Calculated properties

Within PBE+D3(BJ), HfCl4 (P2/c) (remark: without LO-TO splitting) is found to have a maximum zone-center phonon frequency (no LO-TO splitting) of 385 cm^-1. tetragonal calcium lead hafnium oxide CaPbHf₂O₆ (#123) was studied in GGA-PBEsol, where its heat of formation equals -2.99 eV per atom. trigonal yttrium lutetium oxide YLuO₃ (#156) was studied in GGA-PBEsol (remark: without LO-TO splitting), where its maximum zone-center phonon frequency (no LO-TO splitting) equals 524 cm^-1. tetragonal calcium gold zirconium selenide CaAu₂ZrSe₄ (#119) was studied in GGA-PBE, where its cell volume per atom equals 24.9 Å³ per atom. tetragonal Ca₃Cu₂O₄Cl₂ (#139) ((001) in-plane biaxial strain of +1%) was studied in DFT-LDA, where its E(ε) − E(0) equals 2.300 meV per atom. Within PBE+D3(BJ), rhombohedral Al₂NP (#160) is found to have a cell volume per atom of 14.8 Å³ per atom. monoclinic GeSi₂C₂Sn (#8) ((100) in-plane biaxial strain of -1.5%) was studied in GGA-PBE, where its electronic DOS in a window of about ±0.2 eV centered on the Fermi energy equals 0.110 states/eV per atom, its E(ε) − E(0) equals 5.987 meV per atom and its mean in-plane stress (negative in compression) equals -4.034 GPa. Within GGA-PBE, double perovskite Cs₂AgInBr₆ (P = 3 GPa) (remark: without LO-TO splitting) is found to have a maximum zone-center phonon frequency (no LO-TO splitting) of 186 cm^-1. rhombohedral strontium calcium platinum oxide SrCaPt₃O₈ (#160) was studied in SevenNet-0 (machine-learned potential), where its stiffness matrix element C44 equals 33.67 GPa, its Hill-averaged Poisson ratio equals 0.357, its aggregate compressional wave velocity V_P equals 4.803 km/s, its S-wave velocity of the polycrystalline material equals 2.266 km/s and its Debye temperature derived from elastic moduli equals 313.6 K. Within PET-OMAD-S (machine-learned potential), tetragonal Li₄SrSe₂Br₂ (#123) (-1.5% [110] uniaxial strain) is found to have a cell volume per atom of 24.8 Å³ per atom. Within GGA-PBEsol, Sr3Ca3Au2ZnHg (Amm2) (-2.4% biaxial strain in the (001) plane) is found to have an E(ε) − E(0) of 6.654 meV per atom and a mean in-plane stress (negative in compression) of -1.449 GPa. YAlN2 (P4/mmm) was studied in SCAN, where its average electron effective mass equals 0.12 mₑ. Within MACE-MPA-0 (machine-learned potential), tetragonal LuTiO₂S (#123) is found to have a K_0 of 130 GPa. Within GGA-PBEsol, tetragonal HfTiN₂F₂ (#115) (remark: without LO-TO splitting) is found to have a maximum zone-center phonon frequency (no LO-TO splitting) of 654 cm^-1. orthorhombic hafnium titanium silicide HfTi₃Si₈ (#21) was studied in SevenNet-l3i5 (machine-learned potential), where its cell volume per atom equals 14.6 Å³ per atom. Within GGA-PBEsol, rhombohedral SiGe (#160) ((0001) in-plane biaxial strain of -0.5%) is found to have a cell volume per atom of 21.1 Å³ per atom.